## Co1 Ni2 Te2 [Ibam], (010) facet, 5.2 Å thick
r2SCAN+rVV10 results
vacuum work function: 4.49 eV

## MoRh2Co [I4/mmm], (100) surface, 5.6 Å film
DFT (PBEsol) results
vacuum work function: 4.82 eV

## Ag2 Ca4 Ga1 [R-3m], (0001) facet, 8.3 Å thick
DFT (PBEsol) results
vacuum work function: 2.70 eV

## Sb1 Sc6 Se5 [C2/m], (010) facet, 17.4 Å thick
DFT (PBEsol) results
vacuum work function: 3.19 eV

## MgPt3 [Pm-3m], (111) surface, 4.5 Å film
DFT (PBEsol) results
vacuum work function: 4.87 eV

## Mo1 O6 Ra2 Y1 [Fm-3m], (110) facet, 11.9 Å thick
r2SCAN+rVV10 results
vacuum work function: 3.07 eV

## In4 Sb1 Te3 [I4/mmm], (100) facet, 9.2 Å thick
DFT-LDA results
vacuum work function: 4.57 eV

## Hf3VTe8 [R-3m], sheet, 1 layer
rev-vdW-DF2 results
vacuum work function: 4.96 eV

## Cr2 Ta1 W1 [Fm-3m], (110) facet, 4.3 Å thick
r2SCAN+rVV10 results
vacuum work function: 4.61 eV

## In1 Mg2 N1 [R-3m], (11-20) facet, 9.6 Å thick
TM results
vacuum work function: 3.82 eV

## IrAu8 [I4/mmm], (110) surface, 6.1 Å film
DFT-LDA results
vacuum work function: 5.07 eV

## Ni1 Pd3 [P63/mmc], (0001) facet, 6.6 Å thick
DFT-LDA results
vacuum work function: 5.54 eV